Computed values

high-temperature clinoenstatite (MgSiO3) (C2/c), (001) surface, 4.9 Å film | DFT (LDA) | electron affinity: 2.67 eV
YPtGa3 (I-4m2) | DFT-PBE | density of states within about 0.2 eV of the Fermi level: 0.421 states/eV per atom
TiSi3C4 (P3m1), neutral C vacancy (site 3 of 4), 32-atom cell | DFT-PBEsol | mean outward shift of the defect site's first shell of neighbours: 0.055 Å | largest shift of a host atom: 0.084 Å
SnGeSe4 (P-3m1) | DFT (LDA) | density of states within about 0.4 eV of the Fermi level: 0.268 states/eV per atom
ScGaAl2N4 (Pm), Zn substituting for Ga, 1 in 4 | DFT-PBEsol (remark: doubtful: the cell isn't fully relaxed) | computed widest gap near the Fermi level: 2.943 eV | computed gap between filled and empty levels: 0.000 eV
Sr₃P₄ (0 1 0) (Fdd2, #43), slab thickness = 4.3 Å | PBE0@PBE | computed band gap: 2.72 eV
rock-salt ScN (Fm-3m), (001) surface, 6.8 Å film | PBE0 | electron affinity: 2.49 eV
Y₂SSe₂ (112̄0) (P6̄m2, #187), slab thickness = 4.4 Å | HSE06@PBE | electron affinity: 3.46 eV
alumina (0 1 0) (Pbcn, #60), slab thickness = 9.6 Å | MACE-MPA-0 (machine-learned potential) | surface energy: 1.94 J/m²; vs measured: Al2O3 (phase not stated): mean surface energy = 0.905 J/m² (face)
TaNb3PN3 (Pm), C substituting for N (site 2 of 3), 1 in 12 | DFT-PBEsol | density of states within about 0.4 eV of the Fermi level: 0.261 states/eV per atom
Ge4Se3S (R3m) | rVV10 | formation energy: -0.31 eV per atom
SbVO4 (I-4m2) | DFT-PBEsol (remark: not the ground state) | lattice constant a: 3.889 Å | lattice constant c: 9.858 Å | density: 5.273 g/cm³ | mean distance to the nearest neighbour: 1.994 Å | shortest distance between two atoms: 1.990 Å; vs measured: SbVO4 (P42/mnm): density = 5980 kg/m³